DFT results

α-cristobalite SiO2(101) with 4.9 single Si-OH groups per nm², reaction O-Fe(iPr-amd)* + HCOOH → O-Fe(O2CH)* + HiPr-amd (co-reactant's ligand exchange; following O-H* + Fe(iPr-amd)2 → O-Fe(iPr-amd)* + HiPr-amd; the grafted Fe is bonded to one O and one OH of the surface; iPr-amd = N,N'-diisopropylacetamidinato), surface supercell of 1.63 nm² by transition-state theory on RPBE//r2SCAN+rVV10 (remark: r2SCAN+rVV10 missed its lab check on barriers; a lower path may exist) -> base-10 logarithm of the rate constant (s⁻¹) at 100 °C, with the adsorbed state as the initial state 11.8, base-10 logarithm of the rate constant (s⁻¹) at 200 °C, with the adsorbed state as the initial state 12.1
β-Si3N4(0001) surface with 6.0 NH2/nm² and 6.0 NH/nm², reaction N-WF3(NH2)2* + NH3 → N-WF2(NH2)3* + HF (co-reactant's ligand exchange; following N-H* + WF6 → N-WF5* + HF and then N-WF5* + NH3 → N-WF4(NH2)* + HF and then N-WF4(NH2)* + NH3 → N-WF3(NH2)2* + HF; the grafted W is bonded to one N of the surface; one surface proton has also moved), simulation cell of area 1.50 nm² by transition-state theory on HSE06-D3(BJ)//r2SCAN+rVV10 (remark: r2SCAN+rVV10 missed its lab check on barriers; a higher saddle may lie on the way; other bonds change too; the products lie above the transition state; this method's largest rise lies between other states) -> log_10 k(100 °C) for barrier crossing by the adsorbed reactant (k in s⁻¹) 6.0, log_10 k(200 °C) for barrier crossing by the adsorbed reactant (k in s⁻¹) 7.9, log_10 k(300 °C) for barrier crossing by the adsorbed reactant (k in s⁻¹) 9.1, log_10 k(400 °C) for barrier crossing by the adsorbed reactant (k in s⁻¹) 10.0